First-principles data

revPBE+D3(BJ) run on GeSiC2 in P-4m2, +1% uniaxial strain along [001] finished: directionally averaged hole effective mass (harmonic mean) = 0.425 m0
DFT (PBEsol) run on cubic K₂Te in Fm3̄m, No. 225, +2% biaxial strain parallel to (001), zero out-of-plane strain (remark: doubtful) finished: directionally averaged hole effective mass (harmonic mean) = 2.394 m0
LAK run on tetragonal Sr₂CaNSb in P4/mmm, No. 123 finished: directionally averaged hole effective mass (harmonic mean) = 0.228 m0
DFT (PBEsol) run on cubic Mg₂GeO₄ in Fd3̄m, No. 227, (001)-plane biaxial strain: +0.75% (remark: doubtful) finished: directionally averaged hole effective mass (harmonic mean) = 0.890 m0
DFT-LDA run on rhombohedral LiYSe₂ in R3̄m, No. 166 finished: directionally averaged hole effective mass (harmonic mean) = 0.582 m0
DFT (PBEsol) run on antifluorite Li₂Se finished: directionally averaged hole effective mass (harmonic mean) = 0.563 m0
DFT (PBE) run on tetragonal GaB₂N₂P in I4̄m2, No. 119 finished: directionally averaged hole effective mass (harmonic mean) = 0.340 m0
DFT (PBEsol) run on tetragonal YLuP₂O₈ in I4̄m2, No. 119 finished: directionally averaged hole effective mass (harmonic mean) = 2.823 m0, arithmetic mean of the Voigt and Reuss shear moduli = 67.78 GPa, aggregate Young's modulus Y (VRH) = 177.0 GPa, highest Gamma-point phonon wavenumber of the calculated cell = 1042 cm-1, mixing enthalpy with respect to I41/amd LuPO₄ and I41/amd YPO₄ = 1.368 meV per atom, Hill-averaged Poisson ratio = 0.306
DFT (PBEsol) run on tetragonal SnSiO₄ in I4̄, No. 82 (remark: doubtful) finished: directionally averaged hole effective mass (harmonic mean) = 4.486 m0
DFT (PBEsol) run on tetragonal GaAlAs₂ in I4̄2d, No. 122, in the GaAlP₂ lattice finished: directionally averaged hole effective mass (harmonic mean) = 0.208 m0
DFT (PBE) run on tetragonal BPSe₄ in I4̄, No. 82 finished: directionally averaged hole effective mass (harmonic mean) = 0.423 m0
PBE+D3(BJ) run on wurtzite ZnO in P63mc finished: directionally averaged hole effective mass (harmonic mean) = 0.436 m0; vs experiment: hole mass = 0.59 m_e (overall value)
WC run on antifluorite Na₂Te, (001)-plane biaxial strain: -1.6% finished: directionally averaged hole effective mass (harmonic mean) = 0.636 m0, strain-induced change in total energy = 1.976 meV per atom, avg. in-plane stress (+ = tension) = -0.624 GPa
DFT (PBEsol) run on rock-salt CaS in Fm-3m, -0.75% biaxial strain in the (001) plane finished: directionally averaged hole effective mass (harmonic mean) = 0.469 m0, arithmetic mean of the Voigt and Reuss shear moduli = 43.27 GPa, aggregate Young's modulus Y (VRH) = 106.2 GPa, strain-induced change in total energy = 1.268 meV per atom, avg. in-plane stress (+ = tension) = -1.218 GPa
DFT-LDA run on tetragonal In₂AlP₂As in I4̄m2, No. 119 finished: directionally averaged hole effective mass (harmonic mean) = 0.161 m0, arithmetic mean of the Voigt and Reuss shear moduli = 35.39 GPa, aggregate Young's modulus Y (VRH) = 91.53 GPa, stiffness matrix element C11 = 130.4 GPa, stiffness matrix element C12 = 35.09 GPa
DFT (PBEsol) run on B3PN2 in Imm2 (remark: doubtful) finished: directionally averaged hole effective mass (harmonic mean) = 0.319 m0
RPBE+D3 run on w-BN finished: directionally averaged hole effective mass (harmonic mean) = 0.692 m0
DFT (PBEsol) run on akimotoite (MgSiO₃) in R3̄, No. 148 (remark: doubtful) finished: directionally averaged hole effective mass (harmonic mean) = 2.193 m0
vdW-DF-C09 run on NaBiSe2 in R-3m (remark: doubtful) finished: directionally averaged hole effective mass (harmonic mean) = 1.134 m0
PBEsol+D3(BJ) run on zinc-blende BP finished: directionally averaged hole effective mass (harmonic mean) = 0.276 m0
DFT (PBE) run on cubic CaPb₃Se₄ in Pm3̄m, No. 221 finished: directionally averaged hole effective mass (harmonic mean) = 0.122 m0, arithmetic mean of the Voigt and Reuss shear moduli = 27.19 GPa, aggregate Young's modulus Y (VRH) = 68.49 GPa, highest Gamma-point phonon wavenumber of the calculated cell = 134.7 cm-1, mixing enthalpy with respect to Fm3̄m CaSe and Fm3̄m PbSe = 6.609 meV per atom, Hill-averaged Poisson ratio = 0.260
DFT (PBEsol) run on rhombohedral NaN₃ in R3̄m, No. 166 finished: directionally averaged hole effective mass (harmonic mean) = 2.232 m0, stiffness matrix element C11 = 34.97 GPa, stiffness matrix element C12 = 12.68 GPa, stiffness matrix element C13 = 20.34 GPa, stiffness matrix element C33 = 96.12 GPa
mBJ run on rhombohedral B₂AsSb in R3m, No. 160, +0.75% [0001] uniaxial strain finished: directionally averaged hole effective mass (harmonic mean) = 0.246 m0
r2SCAN+D3(BJ) run on AlN, under uniaxial strain of +3% in the [11̄00] direction, other dimensions fixed finished: directionally averaged hole effective mass (harmonic mean) = 0.681 m0